crystal, space group, system, functional, result, measured
In2Al2As3Sb, "Pm, #6", -, DFT-PBEsol, average distance from Al to its 4 nearest neighbors 2.517 Å, -
low cristobalite (SiO2), -, "(100)-oriented surface, t_film = 12.6 Å", HSE06@PBE, ionization energy 8.18 eV, SiO2 (amorphous): ionisation energy = 9.4 eV